First-principles data

formula & space group & system & functional & remark & result & observed \\
\hline
HfS2 & P63mc & - & r²SCAN+rVV10 & - & magnetic moment per atom 0.00 μB/atom & - \\
orthorhombic Ca3 Ga1 La1 Sb4 & #71 & - & r²SCAN & - & crystallographic density D$_{x}$ 4.78 g/cm3; energy of cohesion 3.64 eV/atom; electronic density of states at the Fermi level N(E$_{F}$) 0.113 per eV per atom & - \\
cubic Hf3 Sn1 & #221 & - & r²SCAN & - & crystallographic density D$_{x}$ 12.61 g/cm3; energy above the lowest-energy combination of other phases 23 meV/atom; energy of cohesion 5.85 eV/atom; electronic density of states at the Fermi level N(E$_{F}$) 0.63 per eV per atom & - \\
trigonal C2 Pd3 & #162 & - & r²SCAN & the magnetic order is undecided & largest atom-resolved magnetic moment 0.50 μ_B; magnetic polarization J 0.23 T; absolute DOS spin polarization at E$_{F}$ 80 %; E(lowest non-FM order) − E(FM) 0.0 meV per magnetic atom & - \\
beta-GeSe2 & P21/c & - & r²SCAN+rVV10 & - & crystallographic density D$_{x}$ 4.34 g/cm3; energy of cohesion 3.45 eV/atom & density = 4.39 g/cm³ (layered, α-GeS2 type); GeSe2 (phase not stated): cohesive energy = 3.14 eV per atom (heats of formation) \\
monoclinic Cr1 Cu1 F7 & #12 & - & r²SCAN+U+rVV10 & - & largest atom-resolved magnetic moment 1.56 μ_B; magnetic polarization J 0.00 T; E(lowest non-FM order) − E(FM) -75.6 meV per magnetic atom & - \\
hexagonal C1 Cr2 In1 & #194 & double counting: fixed, bands: pbesol, kelvin: 600 & PBEsol+DMFT at 600 K with a fixed double counting, paramagnetic & - & DMFT bandgap E$_{g}$ in the PM phase 0.0 eV; mass renormalisation factor within DMFT 2.10; DMFT Sommerfeld coefficient C$_{el}$/T per formula unit 29.5 mJ/(mol K²); maximum single-axis long-lived local moment of the paramagnetic phase from DMFT 1.00 μ_B; maximum instantaneous local moment along a single axis (DMFT) 2.26 μ_B & - \\
orthorhombic Co1 La2 Sb3 & #62 & - & r²SCAN+rVV10 & - & magnetic moment per atom 0.00 μB/atom & - \\
monoclinic Ag1 Cu1 O4 Rh1 Ti1 & #6 & - & r²SCAN+U & the magnetic order is undecided & magnetic moment per atom 0.01 μB/atom & - \\
orthorhombic Cr1 Mo1 Si1 & #62 & - & r²SCAN & - & V/N 13.7 Å³ per atom & - \\
orthorhombic Au1 Ga1 O5 Si1 & #58 & - & r²SCAN & - & magnetic moment per atom 0.00 μB/atom & - \\
trigonal B8 Hf5 Mg3 & #164 & - & r²SCAN & - & modulus of elasticity in shear 99.1 GPa; Young's modulus 240 GPa & - \\
trigonal Bi1 Cd2 Ge1 Na1 Sr1 & #156 & - & r²SCAN+rVV10 & - & crystallographic density D$_{x}$ 6.49 g/cm3; energy above the lowest-energy combination of other phases 31 meV/atom; energy of cohesion 2.52 eV/atom; electronic density of states at the Fermi level N(E$_{F}$) 0.01 per eV per atom & - \\
rhombohedral Br2 S1 Zr2 (0001) & #166 & - & r²SCAN+D4 & - & γ$_{surf}$ 0.10 J/m^2 & - \\
triclinic ordered TlSbTe$_{0.5}$S$_{1.5}$ & #2 & - & a learned potential, harmonic, on a structure that the potential relaxed and DFT didn't & - & lowest Γ-point optical phonon frequency from a machine-learned potential (negative if imaginary) 10 cm-1; ω$_{max}$(Γ) (MLIP, no LO-TO splitting) 367 cm-1; lowest cell-doubling zone-boundary phonon frequency (MLIP, imaginary modes shown as negative) 8 cm-1; wavenumber of the largest imaginary mode from a machine-learned force field (written as negative, 0 if absent) 0 cm-1; phonon ω$_{max}$ (MLIP) 373 cm-1; MLIP-predicted mean phonon wavenumber 122 cm-1 & - \\
Ca4Y2Mn3Al9 & P-3m1 & (10-10) surface & r²SCAN & - & γ$_{surf}$ 1.21 J/m^2 & - \\
tetragonal C2 Co2 Pr1 Th1 & #115 & - & r²SCAN & 4f moments left out & largest atom-resolved magnetic moment 1.14 μ_B; magnetic polarization J 0.00 T; absolute DOS spin polarization at E$_{F}$ 0.00 %; E(lowest non-FM order) − E(FM) -85.6 meV per magnetic atom & - \\
triclinic La2 O5 Sb1 & #2 & - & r²SCAN+rVV10 & - & V/N 15.8 Å³ per atom & - \\
orthorhombic B1 Co1 Mn1 & #69 & - & r²SCAN & - & modulus of elasticity in shear 143 GPa; Young's modulus 346 GPa & - \\
tetragonal Cr1 F5 Sc1 & #129 & - & r²SCAN+U & - & V/N 15.7 Å³ per atom & - \\
V4MnNiIrSn & Pmmm & - & r²SCAN & - & crystallographic density D$_{x}$ 9.24 g/cm3; energy above the lowest-energy combination of other phases 134 meV/atom; energy of cohesion 4.87 eV/atom; electronic density of states at the Fermi level N(E$_{F}$) 0.62 per eV per atom & - \\
CoSiTe4 & P1 & no spin & r²SCAN+rVV10 & - & calculated VBM–CBM gap 0.00 eV & - \\
orthorhombic La1 Nb1 S6 Sc2 & #63 & - & r²SCAN+rVV10 & - & crystallographic density D$_{x}$ 3.76 g/cm3; energy above the lowest-energy combination of other phases 79 meV/atom; energy of cohesion 5.83 eV/atom & - \\
tetragonal F2 La1 & #139 & no spin & r²SCAN & - & crystallographic density D$_{x}$ 5.88 g/cm3; energy of cohesion 5.67 eV/atom; electronic density of states at the Fermi level N(E$_{F}$) 0.658 per eV per atom & - \\